{"formula": "Y4SnSiS2", "sg": "No. 119", "xc": "LDA", "DOS within ~0.2 eV of EF [states/eV per atom]": 0.255}
{"formula": "CaLiGa3", "sg": "No. 119", "case": "ε_[100] = -3%, uniaxial", "xc": "HSE06", "DOS within ~0.2 eV of EF [states/eV per atom]": 0.304, "ΔE vs. the undeformed cell [meV per atom]": 2.225, "axial stress under uniaxial loading (tensile positive) [GPa]": -1.097}
{"formula": "Ti3SeTe5", "sg": "No. 156", "case": "+1.5% shear deformation between [1-100] and [11-20]", "xc": "rev-vdW-DF2", "DOS within ~0.2 eV of EF [states/eV per atom]": 0.491, "ΔE vs. the undeformed cell [meV per atom]": 0.655, "σ_shear [GPa]": 0.525}
{"formula": "LuNiC2", "sg": "P4/nmm", "xc": "PBEsol", "DOS within ~0.2 eV of EF [states/eV per atom]": 0.417, "Voigt–Reuss–Hill shear modulus [GPa]": 106.4, "VRH Young's modulus [GPa]": 270.3, "c11 [GPa]": 317.5, "c12 [GPa]": 151.1, "c13 [GPa]": 104.8}
{"formula": "PtNb2Te6", "sg": "No. 12", "xc": "MS-B86bl", "DOS within ~0.2 eV of EF [states/eV per atom]": 0.510}
{"formula": "HfIr2NiGe2", "sg": "No. 115", "xc": "PBEsol", "DOS within ~0.2 eV of EF [states/eV per atom]": 0.708}
{"formula": "Cu2Te", "sg": "No. 63", "case": "(010) biaxial strain, ε = +2%", "xc": "HSE06+D3(BJ)", "DOS within ~0.2 eV of EF [states/eV per atom]": 0.291}
{"formula": "Ti5WMn4", "sg": "P4/mmm", "case": "at 12 GPa", "xc": "LDA", "DOS within ~0.2 eV of EF [states/eV per atom]": 1.060}
{"formula": "Mn5Co", "sg": "No. 189", "xc": "PBEsol", "DOS within ~0.2 eV of EF [states/eV per atom]": 1.225, "Voigt–Reuss–Hill shear modulus [GPa]": 153.2, "VRH Young's modulus [GPa]": 395.0, "c11 [GPa]": 508.6, "c12 [GPa]": 245.8, "c13 [GPa]": 176.8}
{"formula": "HfZr2N", "sg": "No. 65", "xc": "BLYP", "DOS within ~0.2 eV of EF [states/eV per atom]": 0.550, "Fermi-surface average of vF [10⁵ m/s]": 3.735}
{"formula": "PdIn3", "sg": "No. 59", "case": "fixed PdSn3 cell", "xc": "PBEsol", "remark": "doubtful: the k-mesh, or the interpolation on it, may be too coarse", "DOS within ~0.2 eV of EF [states/eV per atom]": 0.410}
{"formula": "Zr2Ta2NbCo", "sg": "No. 12", "xc": "r2SCAN", "remark": "doubtful: the average over energy may be far from the value at the Fermi level itself, and can even change the other way", "DOS within ~0.2 eV of EF [states/eV per atom]": 0.655}
{"formula": "Zr4LiC2Bi", "sg": "No. 187", "xc": "SOGGA", "DOS within ~0.2 eV of EF [states/eV per atom]": 0.592}
{"formula": "BiSbS3", "sg": "C2/m", "xc": "HSE06", "DOS within ~0.2 eV of EF [states/eV per atom]": 0.123}
{"formula": "HfCoGe2", "sg": "No. 129", "xc": "vdW-DF2", "DOS within ~0.2 eV of EF [states/eV per atom]": 0.599}
{"formula": "ReF6", "sg": "R-3", "case": "at 4 GPa", "xc": "PBEsol+SOC", "remark": "doubtful: the result may owe much to the strain of another method's geometry", "DOS within ~0.2 eV of EF [states/eV per atom]": 0.825}
{"formula": "half-Heusler NiMnSb", "sg": "F-43m", "case": "+2.25% biaxial strain in the (001) plane, other dimensions held", "expt.": "unstrained NiMnSb (half-Heusler, F-43m): ordered moment = 3.85 μB (for Mn, spin moment only, XMCD sum rules)", "xc": "WC", "DOS within ~0.2 eV of EF [states/eV per atom]": 0.257, "Fermi-surface average of vF [10⁵ m/s]": 7.815, "spin polarisation near the Fermi level [%]": 94.88, "max. atomic spin moment ms [μB]": 3.628}
{"formula": "Mg3AlSn4", "sg": "Pmmm", "xc": "BEEF-vdW", "DOS within ~0.2 eV of EF [states/eV per atom]": 0.457}
{"formula": "Mg4CuGa", "sg": "No. 97", "case": "(110) biaxial strain, ε = +2.4%", "xc": "r2SCAN-L", "DOS within ~0.2 eV of EF [states/eV per atom]": 0.354}
{"formula": "ScWMo4", "sg": "C2/m", "case": "+2% uniaxial strain along [001], other dimensions held", "xc": "r2SCAN", "DOS within ~0.2 eV of EF [states/eV per atom]": 0.670, "ΔE vs. the undeformed cell [meV per atom]": 7.073, "axial stress under uniaxial loading (tensile positive) [GPa]": 6.966}
{"formula": "AgCu", "sg": "R-3m", "case": "-0.75% uniaxial strain along [0001]", "xc": "vdW-DF-cx", "DOS within ~0.2 eV of EF [states/eV per atom]": 0.284, "Fermi-surface average of vF [10⁵ m/s]": 12.23, "ΔE vs. the undeformed cell [meV per atom]": 0.482, "axial stress under uniaxial loading (tensile positive) [GPa]": -1.331}
{"formula": "PdCoNiAuIn6", "sg": "No. 6", "case": "(001) biaxial strain, ε = +1.5%", "xc": "PBEsol", "DOS within ~0.2 eV of EF [states/eV per atom]": 0.352, "half-trace of the in-plane stress tensor (compression negative) [GPa]": 2.548}
{"formula": "Sc5Sb", "sg": "Cmmm", "case": "at 2 GPa", "xc": "MS-PBEl", "DOS within ~0.2 eV of EF [states/eV per atom]": 1.467}
{"formula": "Cd4SSeTe2", "sg": "No. 65", "xc": "PBEsol", "DOS within ~0.2 eV of EF [states/eV per atom]": 0.316}